First-principles data

WCu₄ [I4/mmm] | PET-MAD-S 1.6 (machine-learned potential) | frequency of the lowest Γ-point optical mode (negative values denote imaginary frequencies) 103.0 1/cm
CoCuSn₄ [P4/mmm] | HSE03 | frequency of the lowest Γ-point optical mode (negative values denote imaginary frequencies) 68.00 1/cm
TaMo₇ [P4/mmm] | PET-OMat-S (machine-learned potential) | frequency of the lowest Γ-point optical mode (negative values denote imaginary frequencies) 130.3 1/cm
MgZn₄S₄Te [R3m] | PET-MAD-S 1.6+D3(BJ) (machine-learned potential) | frequency of the lowest Γ-point optical mode (negative values denote imaginary frequencies) 39.67 1/cm | κ_l,avg (300 K) 11.32 W m⁻¹ K⁻¹ | κ_L (⊥ c, 300 K) 13.92 W m⁻¹ K⁻¹ | κ_L along the c axis at 300 K 6.124 W m⁻¹ K⁻¹ | orientation-averaged phonon thermal conductivity at 300 K for isotopically pure material 11.81 W m⁻¹ K⁻¹
Ag₂ZnSiO₄ [I-42m] | SevenNet-0 (machine-learned potential) | frequency of the lowest Γ-point optical mode (negative values denote imaginary frequencies) 40.35 1/cm
Ba₂LuPO₆ [Fm-3m], with the lattice vectors of Ba₂LuSbO₆ | DFT-r2SCAN | frequency of the lowest Γ-point optical mode (negative values denote imaginary frequencies) -86.90 1/cm | ⟨ε_∞⟩ 4.174 | static refractive index n(0) averaged over directions 2.043 | n_e − n_o 0.000
MgAg₂SiSe₄ [I-4] | PET-OMat-S (machine-learned potential) | frequency of the lowest Γ-point optical mode (negative values denote imaginary frequencies) 29.01 1/cm | κ_l,avg (300 K) 0.570 W m⁻¹ K⁻¹ | κ_L (⊥ c, 300 K) 0.574 W m⁻¹ K⁻¹ | κ_L along the c axis at 300 K 0.562 W m⁻¹ K⁻¹ | orientation-averaged phonon thermal conductivity at 300 K for isotopically pure material 0.578 W m⁻¹ K⁻¹
Mg₄Sc₄ZnCu [Cmmm] | DFT-PBEsol | frequency of the lowest Γ-point optical mode (negative values denote imaginary frequencies) 43.24 1/cm
ordered ScSi₀.₅Ge₀.₅ [Amm2] | PET-OMAD-S (machine-learned potential) | frequency of the lowest Γ-point optical mode (negative values denote imaginary frequencies) 146.4 1/cm
wurtzite zinc monosulfide, shear strain of +4.5% between the [0001] and [11-20] directions | DFT-PBEsol | frequency of the lowest Γ-point optical mode (negative values denote imaginary frequencies) 69.25 1/cm | κ_l,avg (300 K) 38.30 W m⁻¹ K⁻¹ | κ_L (⊥ c, 300 K) 38.03 W m⁻¹ K⁻¹ | κ_L along the c axis at 300 K 38.84 W m⁻¹ K⁻¹ | orientation-averaged phonon thermal conductivity at 300 K for isotopically pure material 43.10 W m⁻¹ K⁻¹ [experimental value: unstrained ZnS (cubic, F-43m): thermal conductivity = 0.27 W/(cm K) (300 K); unstrained ZnS (sphalerite, F-43m): thermal conductivity = 26.6 W/(m K) (single crystal, 273 K); unstrained ZnS (wurtzite, P63mc): thermal conductivity = 27 W/(m K) (in the basal plane)]
Sn₄ZnTe₅ [I4] | DFT-PBEsol | frequency of the lowest Γ-point optical mode (negative values denote imaginary frequencies) 41.83 1/cm
Ti₃Ge [I4/mmm] | DFT-PBEsol | frequency of the lowest Γ-point optical mode (negative values denote imaginary frequencies) 175.4 1/cm | ρ_ph(300 K) in the ab plane 43.08 uOhm cm | phonon-induced electrical resistivity in the c direction at 300 K 63.00 uOhm cm | λ 0.522 | 300 K electron mean free path 2.767 nm